We ran DFT (r2SCAN) on GaAl4AsSb4 (100) [Imm2, orthorhombic] (8.6-Å-thick slab) and found that its IP is 5.2 eV.

We ran DFT (LDA) on CaHgO2 (11-20) [P6_3/mmc, hexagonal] (7.1-Å-thick slab) and found that its IP is 5.1 eV.

When a neutral carbon monovacancy (V_C) in a sheet of CoC4N2H4Cl2 (26 atoms per supercell) is calculated with DFT (PBEsol) (remark: doubtful), the IP is 5.0 eV.

When a sheet of BSe is calculated with WC, the IP is 5.6 eV.

We ran TM on titanium orthosilicate (100) [P-42_1m, tetragonal] (6.6-Å-thick slab) and found that its IP is 7.7 eV.

When scheelite-type SrZnF4 (001) (11.6-Å-thick slab) is calculated with DFT (LDA), the IP is 8.3 eV.

When the (001) surface of CdHgTe2 [Pnma] (18.0 Å film) is calculated with DFT (r2SCAN), the IP is 5.1 eV.

We ran DFT (PBEsol) on the (10-10) surface of IrAlF6 [R-3] (7.1 Å film) and found that its IP is 6.8 eV.

When Ga2AlNAs2 (010) [Cm, monoclinic] (3.7-Å-thick slab) is calculated with DFT (PBEsol), the IP is 5.6 eV.

When the (100) surface of MgZn2Te3 [I-4m2] (6.5 Å film) is calculated with DFT (LDA), the IP is 5.6 eV.

We ran MS0 on silica (001) [P2_1/c, monoclinic] (12.3-Å-thick slab) and found that its IP is 8.6 eV. In the lab, SiO2 (amorphous) shows an ionisation energy of 9.4 eV.

When BeZn2SeTe2 (11-20) [P3m1, trigonal] (8.2-Å-thick slab) is calculated with DFT (LDA), the IP is 5.7 eV.

We ran DFT (r2SCAN) on Al5P2Sb3 (100) [Imm2, orthorhombic] (8.3-Å-thick slab) and found that its IP is 5.4 eV.

When RbMgCrBr6 (11-20) [P312, trigonal] (6.6-Å-thick slab) is calculated with DFT (r2SCAN), the IP is 7.1 eV.

When a film with its surfaces parallel to the (10-11) planes of ZrGe2O6 (thickness: approx. 12 Å, indexing: ordered cell) is calculated with DFT (PBEsol), the IP is 7.1 eV.

We ran HSEsol on the (100) surface of In2PAs [Pca21] (10.9 Å film) and found that its IP is 5.3 eV.

We ran AM05 on Sc2InAl2N5 (010) [Imm2, orthorhombic] (8.8-Å-thick slab) and found that its IP is 4.0 eV.

When CsPdTe (010) [C2/m, monoclinic] (4.6-Å-thick slab) is calculated with DFT (LDA), the IP is 3.3 eV.

We ran HSE06+D3 on an isolated sheet of BaBi2O4 [R-3m, rhombohedral] (3 monolayers) and found that its IP is 5.0 eV.

We ran HSE12s+SOC on K5AuCl4 (110) [C2/m, monoclinic] (12.6-Å-thick slab) and found that its IP is 5.3 eV.

When Cs2HgF4 (001) [I4/mmm, tetragonal] (14.2-Å-thick slab) is calculated with DFT (r2SCAN), the IP is 5.2 eV.

We ran DFT (LDA) on a (110) film of CsSnS3 (about 7 Å thick, with Te for the outermost S) and found that its IP is 5.1 eV.

We ran TASK on an isolated sheet of InRhBr6 [C2, monoclinic] (2 monolayers) and found that its IP is 6.8 eV.

We ran hybrid DFT (HSE06) on an isolated sheet of germanium telluride [P2_12_12_1, orthorhombic] (2 monolayers) and found that its IP is 5.1 eV.